Calculations on tetragonal LiCd$_{2}$GaS$_{4}$ (I$\bar{4}$2m) with HSE03 yield a computed band gap of 2.85 eV.